Compound	Space group	Case	Method	Remark	Result
PtAuSn₆Ge₂	P1, no. 1	-	DFT-PBE	doubtful: it includes the strain energy of another functional's geometry	formation energy -0.10 eV per atom
NiAs-type VP	P6₃/mmc, no. 194	(10-10) face, 5.3 Å thin film	DFT-PBEsol	-	average nearest-neighbour interatomic distance 2.340 Å; slab thickness d between the centres of the outermost atoms 4.626 Å; minimum nearest-neighbour distance 2.327 Å